When the (110) surface plane of TiN (film thickness 5.9 Å) is calculated with GGA-PBEsol, the surface energy is 3.04 J/m2.
We ran PET-MAD-S 1.6 (machine-learned potential) on the (001) surface plane of NbAl$_{12}$ (Im$\bar{3}$) (film thickness 3.8 Å) and found that its surface energy is 1.26 J/m2.
When the (11$\bar{2}$0) surface plane of Ge$_3$C (P3m1) (film thickness 3.6 Å) is calculated with vdW-DF-cx (remark: doubtful: it includes the strain energy of another functional's geometry), the surface energy is 0.64 J/m2.
When the (110) surface plane of CoFe (Cmme) (film thickness 9.1 Å) is calculated with MEAM (force field) (remark: doubtful: this method may have relaxed the cell to another structure than the given one), the surface energy is 2.09 J/m2.
We ran GGA-PBE on the (110) surface plane of PtCuAl$_4$ (Cmme) (film thickness 8.9 Å) and found that its surface energy is 1.10 J/m2.
We ran r2SCAN+D3(BJ)-ATM on the (110) surface of TiZrC2 (P4/mmm) (6.8 Å film) and found that its surface energy is 1.86 J/m2.
We ran GGA-PBE on the (10$\bar{1}$0) surface plane of sudburyite (PdSb) (P6$_3$/mmc) (film thickness 10.6 Å) and found that its surface energy is 0.64 J/m2.
When the (11$\bar{2}$0) surface plane of AuAgIn (R3m) (film thickness 4.7 Å) is calculated with DFT-LDA, the surface energy is 1.17 J/m2.
When the (0001) surface plane of Mg (R$\bar{3}$m) (film thickness 5.2 Å) is calculated with PET-OMAD-S (machine-learned potential), the surface energy is 0.60 J/m2. Experimentally, Mg (P63/mmc) has a mean surface energy of 0.79 J/m².
When the (11-20) surface of Sn3C2Ge (P3m1) (3.8 Å film) is calculated with GGA-PBEsol (remark: doubtful: it includes the strain energy of another functional's geometry), the surface energy is 0.77 J/m2.
When the (001) surface plane of MnP-type VS (film thickness 5.7 Å) is calculated with PET-OMat-S (machine-learned potential), the surface energy is 0.75 J/m2.
We ran r2SCAN meta-GGA on the (110) surface of V2MnFe (P4/mmm) (6.0 Å film) (remark: doubtful) and found that its surface energy is 2.34 J/m2.
When the (010) surface plane of PtGe$_2$ (Pnnm) (film thickness 15.5 Å) is calculated with PET-OMat-S (machine-learned potential), the surface energy is 0.91 J/m2.
When the (11$\bar{2}$0) surface plane of ZnO (film thickness 6.6 Å) is calculated with GGA-PBE, the surface energy is 0.88 J/m2.
We ran GGA-PBEsol on the (010) surface of Nb2O5 (Pmmn) (19.3 Å film) and found that its surface energy is 0.71 J/m2.
When the (110) surface plane of AlRhCo$_2$ (Pmmm) (film thickness 4.2 Å) is calculated with GGA-PBEsol, the surface energy is 1.85 J/m2.